elementary step TiF4* + AlH3* → AlH3F* + TiF3* on the Al-terminated (110) surface of γ-TiAl; rev-vdW-DF2; Ti-F distance in the transition state (breaking bond) 3.22 Å; F-Al distance in the transition state (forming bond) 1.77 Å; magnitude of the transition state's imaginary frequency (rigid slab) 143 cm-1; net Bader charge on the adsorbate in the transition state -3.02 e; zero-point correction to the forward barrier -0.05 eV
step in which adsorbed TiF4 and adsorbed AlCl3 react to give adsorbed AlCl3F and adsorbed TiF3 on Al-terminated Al3Ti(110); rev-vdW-DF2; Ti-F distance in the transition state (breaking bond) 2.99 Å; F-Al distance in the transition state (forming bond) 2.11 Å; magnitude of the transition state's imaginary frequency (rigid slab) 106 cm-1; net Bader charge on the adsorbate in the transition state -3.37 e; zero-point correction to the forward barrier -0.02 eV